| crystal | symmetry | case | method | result |
|---|---|---|---|---|
| RbBr₂F | Pmc2₁ | - | r2SCAN meta-GGA | volume 30.7 Å³/atom |
| Ca₂Ga₂Te | R3̄m | - | r2SCAN, from the Fermi surface | mean free-carrier plasma frequency ωpl 2.40 eV |
| Sb₃AsO₂S₄ | P1 | scheme: MBD-FI, parts: layers | HSE06+MBD-FI (on r2SCAN+D4's structures) | exfoliation energy E_exf from HSE06 with the MBD-FI dispersion correction 18.6 meV Å⁻² |
| USi3 | Pm-3m | - | linear response in PBEsol | total EPC strength 0.16 |
| SrAu₂O₄ | I4₁/a | - | r2SCAN meta-GGA | elastic shear modulus 45 GPa; E-modulus 119 GPa |
| Sr₂ZnAs₂ | Pmmn | - | a calculation of effective masses (r2SCAN on HSE06's structure, without spin-orbit coupling) | average hole effective mass 0.29 m0; electron effective mass for density of states calculations 0.39 m0; m*e along the lightest axis 0.11 m0; largest principal value of the conduction-band effective mass tensor 1.01 m0; CB to CB+1 separation ΔE at the CBM k-point 0.55 eV; valence-band DOS effective mass 0.49 m0 |
| Pb2SeBr2 | Pnma | - | r2SCAN+rVV10 | heat of formation -0.90 eV/atom |
| Li₅CuAs₂ | Pmmn | - | r2SCAN+rVV10 | ρ 3.40 g/cc; E_coh 2.98 eV/atom; DOS(EF) 0.009 per eV per atom |
| calcium monoaluminate (CaAl₂O₄) | C2 | - | r2SCAN meta-GGA | magnetic moment per atom 0.00 Bohr magnetons per atom |
| BaNbO2N | Pmc21 | - | DFT (PBEsol) | ρ 6.55 g/cc |
| NdAuAs₂ | I4̄m2 | element: Au | r2SCAN, with a core hole | average Au 4f7/2 core-electron binding energy (CEBE) in the core-hole approach 85.25 eV; maximum Au 4f7/2 BE difference between sites 0.00 eV |
| LiPdCu₄ | Cmmm | - | a learned potential, harmonic, on a structure that the potential relaxed and DFT didn't | lowest Γ-point optical phonon frequency from a machine-learned potential (negative if imaginary) 132 1/cm; MLIP highest zone-center phonon frequency without the non-analytical correction 420 1/cm; lowest phonon frequency at cell-doubling wavevectors from a machine-learning potential (negative if imaginary) 79 1/cm; frequency of the most unstable phonon mode with a machine-learned interatomic potential (negative, or 0 if all modes are stable) 0 1/cm; phonon ω_max (MLIP) 431 1/cm; mean phonon frequency ⟨ω⟩ (MLIP) 197 1/cm |